First-principles data

ZnSn3Cd2O6 in Cm, monoclinic, neutral Cd-on-Sn antisite defect (Cd_Sn) (site 3 of 3), 24-atom cell, from the pure elements by HSE06+D3(BJ) (remark: doubtful: it includes the strain energy of another functional's geometry) => formation energy 2.27 eV
In2AgNi2, (0001) slab, about 10 Å thick (on the ordered crystal's own axes), with Al for the outermost In by GGA-PBEsol => density of states within about 0.2 eV of the Fermi level 0.618 states/eV per atom
(010) InVF3 surface in C2/m, monoclinic, 8.0 Å film by HSE => calculated band gap 0.16 eV
(100) ZnCuPt2 surface in I4/mmm, tetragonal, 5.9 Å film by HSE => density of states within about 0.2 eV of the Fermi level 0.351 states/eV per atom
Mo3W2S4Se6 in Cm, monoclinic by r2SCAN+D3(BJ)-ATM => hole mass (harmonic mean over directions) 0.813 m_e
MnAu4Ag in P4/mmm by WC (remark: not the ground state) => density of states within about 0.4 eV of the Fermi level 0.365 states/eV per atom, spin polarisation near the Fermi level -22.49 %, largest spin moment on one atom 4.011 μB
(10-10) Pd2ScMg2 surface in P-3m1, trigonal, 11.7 Å film by TM => work function 3.89 eV
Ni4PdFe in C2/m, monoclinic by r²SCAN => formation energy -0.05 eV/atom
(100) VRb2F2Br4 surface in I4/mmm, tetragonal, 11.2 Å film by GGA-PBEsol => largest spin moment on one atom 0.940 μB
(10-10) GaIr3Hf3Ge2 surface in P-62m, hexagonal, 22.5 Å film by GGA-PBEsol => surface energy 2.65 J/m2
titanium dioxide-II, substitutional Y impurity at the Ti site (Y_Ti), 1 in 8 by r²SCAN => substitution energy 1.86 eV
In2Pd3La in P63/mmc, hexagonal by HSE => formation energy -0.88 eV/atom